## TiSi3C4 in Amm2
GFN1-xTB (tight binding) results
shear modulus (Hill average): 95.83 GPa
Young's modulus (Hill average): 244.8 GPa
Poisson's ratio (Hill average): 0.277
longitudinal speed of sound in a polycrystal: 9.698 km/s
transverse speed of sound in a polycrystal: 5.385 km/s

## Rb2CrCl2Br2 in I4/mmm, on the lattice of Rb2MgCl2Br2
SevenNet-l3i5 (machine-learned potential) results
shear modulus (Hill average): 3.91 GPa
Young's modulus (Hill average): 10.67 GPa
elastic constant C11: 22.76 GPa
elastic constant C12: 13.98 GPa
elastic constant C13: 6.95 GPa
elastic constant C33: 18.55 GPa

## C$_6$H$_4$ClBi$_3$ in P-1
PET-MAD-S 1.6+D3(BJ) (machine-learned potential) results
shear modulus (Hill average): 5.32 GPa
Young's modulus (Hill average): 14.02 GPa
Poisson's ratio (Hill average): 0.319

## Ti$_3$Co$_2$NiSi$_3$ in Amm2
MACE-MPA-0 (machine-learned potential) results
shear modulus (Hill average): 82.32 GPa
Young's modulus (Hill average): 214.9 GPa
Poisson's ratio (Hill average): 0.305
longitudinal speed of sound in a polycrystal: 7.167 km/s
transverse speed of sound in a polycrystal: 3.793 km/s
elastic Debye temperature: 536.3 K

## ZrSeS$_4$ in P2/m
PET-OMAD-S+D3(BJ) (machine-learned potential) results
shear modulus (Hill average): 27.72 GPa
Young's modulus (Hill average): 69.34 GPa
Poisson's ratio (Hill average): 0.251

## TiWRu3Co3 in P-4m2
MACE-MPA-0 (machine-learned potential) results
shear modulus (Hill average): 110.6 GPa
Young's modulus (Hill average): 289.2 GPa
elastic constant C11: 333.1 GPa
elastic constant C12: 194.7 GPa
elastic constant C13: 206.3 GPa
elastic constant C33: 385.2 GPa

## ordered Cd$_{0.2}$Mg$_{0.8}$Se$_{0.2}$Te$_{0.8}$ in Imm2
PBEsol results
shear modulus (Hill average): 12.43 GPa
Young's modulus (Hill average): 33.69 GPa
Poisson's ratio (Hill average): 0.355
longitudinal speed of sound in a polycrystal: 3.658 km/s
transverse speed of sound in a polycrystal: 1.733 km/s

## Ti2CrZn in P4/mmm
MACE-MPA-0 (machine-learned potential) results
shear modulus (Hill average): 37.37 GPa
Young's modulus (Hill average): 101.0 GPa
elastic constant C11: 179.3 GPa
elastic constant C12: 68.14 GPa
elastic constant C13: 95.90 GPa
elastic constant C33: 137.5 GPa

## Li$_2$TiCl$_6$ in P-31m
PET-OMAD-S+D3(BJ) (machine-learned potential) results
shear modulus (Hill average): 13.62 GPa
Young's modulus (Hill average): 33.94 GPa
elastic constant C11: 59.05 GPa
elastic constant C12: 16.02 GPa
elastic constant C13: 5.50 GPa
elastic constant C33: 36.83 GPa

## Nb$_6$FeSb$_2$ in P-62m
MACE-MPA-0 (machine-learned potential) results
shear modulus (Hill average): 49.72 GPa
Young's modulus (Hill average): 136.7 GPa
elastic constant C11: 258.1 GPa
elastic constant C12: 177.0 GPa
elastic constant C13: 145.8 GPa
elastic constant C33: 210.8 GPa

## Sr$_2$CdSeO$_6$ in Fm-3m
PBEsol results
shear modulus (Hill average): 57.32 GPa
Young's modulus (Hill average): 150.9 GPa
elastic constant C11: 247.3 GPa
elastic constant C12: 81.72 GPa
elastic constant C44: 44.65 GPa

## SrNiGe$_3$ in I4mm
PET-OMat-S (machine-learned potential) results
shear modulus (Hill average): 35.11 GPa
Young's modulus (Hill average): 90.69 GPa
elastic constant C11: 107.7 GPa
elastic constant C12: 56.24 GPa
elastic constant C13: 51.48 GPa
elastic constant C33: 119.2 GPa

## Sc$_4$Co$_2$Sn$_5$ in C2/m
MACE-MPA-0 (machine-learned potential) results
shear modulus (Hill average): 34.27 GPa
Young's modulus (Hill average): 88.61 GPa
Poisson's ratio (Hill average): 0.293
longitudinal speed of sound in a polycrystal: 4.287 km/s
transverse speed of sound in a polycrystal: 2.321 km/s
elastic Debye temperature: 278.9 K

## Ca4Ni4Ga in C2/m
MACE-MPA-0 (machine-learned potential) results
shear modulus (Hill average): 27.82 GPa
Young's modulus (Hill average): 69.77 GPa
Poisson's ratio (Hill average): 0.254
longitudinal speed of sound in a polycrystal: 4.530 km/s
transverse speed of sound in a polycrystal: 2.601 km/s
elastic Debye temperature: 312.5 K

## Co$_2$MnAl$_4$ in I4mm
MACE-MPA-0 (machine-learned potential) results
remark: not the ground state; doubtful: it relaxed to a cell whose proportions differ from the given one's by over 8%
shear modulus (Hill average): 40.27 GPa
Young's modulus (Hill average): 105.8 GPa
Poisson's ratio (Hill average): 0.314
longitudinal speed of sound in a polycrystal: 5.434 km/s
transverse speed of sound in a polycrystal: 2.831 km/s
elastic Debye temperature: 398.5 K

## Hf$_5$Tl$_2$N$_3$ in R-3m
PET-OMat-S (machine-learned potential) results
shear modulus (Hill average): 76.75 GPa
Young's modulus (Hill average): 196.9 GPa
elastic constant C11: 262.9 GPa
elastic constant C12: 86.88 GPa
elastic constant C13: 112.4 GPa
elastic constant C33: 210.3 GPa

## SrRh$_2$SiGe in P4/nmm
PBEsol results
shear modulus (Hill average): 47.16 GPa
Young's modulus (Hill average): 125.9 GPa
energy relative to the Cm structure: 78.03 meV/atom
Poisson's ratio (Hill average): 0.335
longitudinal speed of sound in a polycrystal: 5.074 km/s
transverse speed of sound in a polycrystal: 2.526 km/s

## HfZrNbSb in I4/mmm
SevenNet-l3i5 (machine-learned potential) results
shear modulus (Hill average): 14.47 GPa
Young's modulus (Hill average): 41.66 GPa
elastic constant C11: 145.2 GPa
elastic constant C12: 105.8 GPa
elastic constant C13: 98.75 GPa
elastic constant C33: 134.3 GPa

## BaPbF$_6$ in R-3
PBEsol results
shear modulus (Hill average): 22.37 GPa
Young's modulus (Hill average): 55.65 GPa
elastic constant C11: 69.39 GPa
elastic constant C12: 18.65 GPa
elastic constant C13: 12.06 GPa

## TiRh3B in Pm-3m
PET-MAD-S 1.6 (machine-learned potential) results
shear modulus (Hill average): 98.75 GPa
Young's modulus (Hill average): 257.3 GPa
elastic constant C11: 425.2 GPa
elastic constant C12: 113.7 GPa
elastic constant C44: 72.19 GPa
Poisson's ratio (Hill average): 0.303

## RbLiGeF$_6$ in P312
LDA results
shear modulus (Hill average): 15.95 GPa
Young's modulus (Hill average): 42.66 GPa
elastic constant C11: 66.18 GPa
elastic constant C12: 34.13 GPa
elastic constant C13: 31.55 GPa

## NaTaO$_2$ in R3m
PBEsol results
shear modulus (Hill average): 102.4 GPa
Young's modulus (Hill average): 253.7 GPa
elastic constant C11: 407.1 GPa
elastic constant C12: 107.6 GPa
elastic constant C13: 47.53 GPa

## NpI3 in P63/m
SevenNet-0+D3(BJ) (machine-learned potential) results
shear modulus (Hill average): 14.72 GPa
Young's modulus (Hill average): 37.13 GPa
elastic constant C11: 33.02 GPa
elastic constant C12: 13.46 GPa
elastic constant C13: 24.54 GPa
elastic constant C33: 65.64 GPa

## ordered In$_{0.5}$Ga$_{0.5}$P$_{0.5}$Sb$_{0.5}$ in P3m1
r2SCAN results
shear modulus (Hill average): 34.21 GPa
Young's modulus (Hill average): 86.34 GPa
elastic constant C11: 111.6 GPa
elastic constant C12: 39.76 GPa
elastic constant C13: 26.89 GPa

## Sr$_2$Pd$_2$Ag in C2/c
MACE-MPA-0 (machine-learned potential) results
shear modulus (Hill average): 20.12 GPa
Young's modulus (Hill average): 52.68 GPa
Poisson's ratio (Hill average): 0.309
longitudinal speed of sound in a polycrystal: 3.348 km/s
transverse speed of sound in a polycrystal: 1.759 km/s
elastic Debye temperature: 199.4 K

## cubic lithium gold telluride (Li3AuTe2) in #214
SevenNet-0 (machine-learned potential) results
shear modulus (Hill average): 5.36 GPa
Young's modulus (Hill average): 13.88 GPa
elastic constant C11: 12.87 GPa
elastic constant C12: 10.50 GPa
elastic constant C44: 12.74 GPa
Poisson's ratio (Hill average): 0.295

## ZrRe2Pd9 in P4/mmm
PET-OMat-S (machine-learned potential) results
shear modulus (Hill average): 74.13 GPa
Young's modulus (Hill average): 195.9 GPa
elastic constant C11: 252.7 GPa
elastic constant C12: 148.3 GPa
elastic constant C13: 150.1 GPa
elastic constant C33: 244.7 GPa

## TiTaW$_4$ in F-43m
SevenNet-0 (machine-learned potential) results
shear modulus (Hill average): 53.61 GPa
Young's modulus (Hill average): 149.2 GPa
elastic constant C11: 279.0 GPa
elastic constant C12: 204.4 GPa
elastic constant C44: 68.37 GPa
Poisson's ratio (Hill average): 0.392

## LiNbF$_6$ in R-3
vdW-DF-cx results
remark: doubtful: it relaxed to a cell whose proportions differ from the given one's by over 8%
shear modulus (Hill average): 16.22 GPa
Young's modulus (Hill average): 37.15 GPa
elastic constant C11: 34.48 GPa
elastic constant C12: -1.95 GPa
elastic constant C13: 13.18 GPa

## BaNi$_2$Ga$_5$ in Immm
SevenNet-0 (machine-learned potential) results
shear modulus (Hill average): 19.87 GPa
Young's modulus (Hill average): 53.66 GPa
Poisson's ratio (Hill average): 0.350
longitudinal speed of sound in a polycrystal: 3.584 km/s
transverse speed of sound in a polycrystal: 1.722 km/s
elastic Debye temperature: 217.2 K

## Mg$_3$PN$_3$ in P6$_3$/mmc
r2SCAN results
shear modulus (Hill average): 52.25 GPa
Young's modulus (Hill average): 134.7 GPa
elastic constant C11: 143.2 GPa
elastic constant C12: 86.68 GPa
elastic constant C13: 74.59 GPa
elastic constant C33: 207.8 GPa

## ScAl$_3$S$_4$F$_4$ in P3m1, with the lattice vectors of Al$_3$GaS$_4$F$_4$
SevenNet-0+D3(BJ) (machine-learned potential) results
shear modulus (Hill average): 7.01 GPa
Young's modulus (Hill average): 19.56 GPa
elastic constant C11: 63.62 GPa
elastic constant C12: 36.73 GPa
elastic constant C13: 15.52 GPa
elastic constant C33: 37.94 GPa